First-principles data

## orthorhombic LaTiO3 (No. 62)
HISS results
calculated band gap Eg: 0.00 eV
experiment: band gap = 0.2 eV (orthorhombic perovskite, Pbnm)

## BaPd2InAl(100) surface (No. 129), 4.6 Å film
mBEEF results
remark: doubtful: it includes the strain energy of another functional's geometry
surface energy per unit area: 0.67 J/m²

## ZrCuSi (No. 62)
TASK results
density of states within about 0.4 eV of the Fermi energy: 0.379 states/eV per atom

## Mo3WS4Se4 (No. 6)
rev-vdW-DF2 results
median optical transition energy: 3.728 eV
energy relative to the composition-weighted average of WSSe and MoSSe in their Pnnm forms: -0.989 meV atom⁻¹